Crystal & Space group & Case & Method & Remark & Energy of substitution [eV] \\
\hline
Cs$_{3}$Ag$_{2}$Cl$_{3}$Br$_{2}$ & Fmmm & Te$_{Cl}$ defect (next to 6 Cs), 1 in 9 & hybrid DFT (HSE06) & - & 3.23 \\
La2Ag3GaAl4 & P-4m2 & Pb substituting for Ga, 1 in 4 & DFT (LDA) & doubtful: it includes the strain energy of another functional's geometry & 0.50 \\
Nb2C & P-3m1 & Sb substituting for Nb, 1 in 18 & DFT-PBEsol & - & 2.69 \\
Au$_{4}$GeSb$_{3}$ & Pm$\bar{3}$m & Ni$_{Au}$ defect (next to 6 Sb), 1 in 16 & DFT (r2SCAN) & doubtful & -0.18 \\
molybdenum nickel silicide (MoNi$_{2}$Si$_{2}$) & P4/mbm & As$_{Si}$ defect, 1 in 12 & r2SCAN+SOC & doubtful: it includes the strain energy of another functional's geometry & 1.43 \\
CrIr2Rh & Ama2 & Fe substituting for Rh, 1 in 8 & DFT (r2SCAN) & - & 0.53 \\
LaYAl2 & Fm-3m & Ni substituting for Al, 1 in 16 & DFT (r2SCAN) & doubtful & 0.92 \\
cesium manganese selenide (Cs$_{2}$Mn$_{3}$Se$_{4}$) & Ibam & Bi$_{Mn}$ defect (site 1 of 2), 1 in 12 & DFT (LDA) & not the ground state; doubtful: it includes the strain energy of another functional's geometry & 1.05 \\
diiron silicide & P$\bar{3}$m1 & Sn$_{Si}$ defect, 1 in 12 & SevenNet-0 (machine-learned potential) & - & 2.14 \\
Ag$_{3}$SF$_{2}$ & C2/m & Se$_{S}$ defect, 1 in 5 & vdW-DF-C09 & doubtful: it includes the strain energy of another functional's geometry & 0.79 \\
MAX-phase niobium gallium carbide & - & Li$_{Ga}$ defect, 1 in 8 & r2SCAN+SOC & - & 1.42 \\
titanium oxide (Ti$_{4}$O$_{5}$) & I4/m & Ag$_{Ti}$ defect, 1 in 16 & PET-MAD-S 1.6 (machine-learned potential) & - & 4.24 \\
L12 MnNi$_{3}$ & - & vanadium at the nickel position, 1 in 24 & MACE-MPA-0 (machine-learned potential) & - & 0.04 \\
intermetallic BaAuCu & P$\bar{6}$m2 & Ag$_{Au}$ defect, 1 in 8 & DFT (LDA) & doubtful: it includes the strain energy of another functional's geometry & 0.85 \\
La2Ni4GeP3 & Cmm2 & Se substituting for P (site 3 of 3), 1 in 9 & DFT-PBEsol & - & 0.53 \\
Ga2SeTe2 & Cm & Sb substituting for Te, 1 in 14 & hybrid DFT (HSE06) & - & 1.53 \\
In3B2P2As3 & Cm & Si substituting for As (next to 1 B), 1 in 9 & MACE-MPA-0 (machine-learned potential) & - & 0.76 \\
tantalum tungsten molybdenum sulfide (Ta$_{2}$WMoS$_{8}$) & Imm2 & Br$_{S}$ defect (site 4 of 4), 1 in 16 & r2SCAN+D3(BJ) & - & 1.01 \\
intermetallic CrPd$_{9}$Au$_{2}$ & P4/mmm & In$_{Au}$ defect, 1 in 4 & DFT (r2SCAN) & not the ground state; doubtful & -1.65 \\
2H-tantalum(IV) sulfide & - & P$_{S}$ defect, 1 in 16 & PET-MAD-S 1.6 (machine-learned potential) & doubtful: it includes the strain energy of another functional's geometry & 2.05 \\
Hf$_{2}$GeSb & R3m & Pb$_{Sb}$ defect, 1 in 13 & DFT-PBEsol & - & 1.59 \\
intermetallic Au$_{2}$InSn$_{3}$ & P$\bar{6}$m2 & Zn$_{Sn}$ defect (site 4 of 4), 1 in 18 & DFT (r2SCAN) & doubtful & 0.26 \\
intermetallic PdAl & P2$_{1}$3 & Cu$_{Pd}$ defect, 1 in 16 & DFT (r2SCAN) & doubtful & 1.14 \\
barium lanthanum copper sulfide (BaLaCuS$_{3}$) & Pnma & Pb$_{Cu}$ defect, 1 in 8 & optPBE-vdW & doubtful: it includes the strain energy of another functional's geometry & 2.80 \\
ecandrewsite (zinc metatitanate) & - & As$_{Zn}$ defect, 1 in 8 & DFT (r2SCAN) & doubtful: it includes the strain energy of another functional's geometry & 3.74 \\
intermetallic Y$_{4}$Ag$_{3}$Zn & P4/mmm & Ga$_{Zn}$ defect, 1 in 4 & DFT-PBEsol & - & -0.60 \\
In7P6As & Imm2 & Ge substituting for In (site 3 of 4), 1 in 14 & AM05 & doubtful: it includes the strain energy of another functional's geometry & 0.99 \\
Ga4Al2P3Sb3 & Pm & B substituting for Ga (next to 1 P and 3 Sb), 1 in 8 & hybrid DFT (HSE06) & - & 1.21 \\
InGa4As2Sb3 & R3m & P substituting for Sb (site 3 of 3), 1 in 9 & PET-MAD-S 1.6 (machine-learned potential) & - & -0.27 \\
potassium lithium iodide (K$_{2}$Li$_{3}$I$_{5}$) & C2/m & Zn$_{Li}$ defect (4-fold site), 1 in 9 & r2SCAN+rVV10 & - & 3.30 \\
Hf$_{4}$Zr$_{2}$CN$_{5}$ & C2/m & O$_{N}$ defect (site 2 of 3), 1 in 15 & hybrid DFT (HSE06) & - & -1.21 \\
Hf2RuSi2 & C2/m & Co substituting for Ru, 1 in 6 & hybrid DFT (HSE06) & - & 1.17 \\